First-principles data

At the r2SCAN meta-GGA level, Li incorporated on the Al sublattice in intermetallic Ni2Al3 (space group P-3m1, No. 164) (energetically preferred site among the inequivalent ones) shows a Bader charge of Li of 0.83 e, a magnetic moment of Li of 0 μB, a relaxation volume of 0.2 Å³, a shortest Li-Ni distance of 2.44 Å and a shortest Li-Al distance of 2.67 Å.

At the r2SCAN meta-GGA level, vacancy-mediated Li diffusion in intermetallic IrAl (space group Pm-3m, No. 221) (Al-site substitutional–vacancy pair, vacancy also on the Al site) shows a Bader charge of Li (in the lowest state) of 0.85 e, a magnetic moment of Li (in the lowest state) of 0 μB, a relaxation volume (in the lowest state) of -10.5 Å³, a shortest Li-Ir distance (in the lowest state) of 2.60 Å and a shortest Li-Al distance (in the lowest state) of 2.92 Å.